We ran rev-vdW-DF2 on MoI adsorbed on Mo(321) (remark: some starts fell apart, so it may be short-lived) and found that its net atoms-in-molecules (AIM) charge of the adsorbate is -0.40 e, its work function change upon adsorption at one adsorbate per 1.11 nm² is -0.09 eV and its highest unscaled harmonic adsorbate frequency ω_max is 217 cm-1.
When O₂ on O-precovered Ru(101̄5) (8.9 O/nm²) (lateral cell area: 1.35 nm²) is calculated with rev-vdW-DF2 (remark: the layer rearranges into a higher form than its reference, and a lower one may exist; the search may have missed a lower arrangement of the layer), the net atoms-in-molecules (AIM) charge of the adsorbate is -0.61 e, the work function shift upon adsorption is -0.06 eV and the highest unscaled harmonic adsorbate frequency ω_max is 896 cm-1.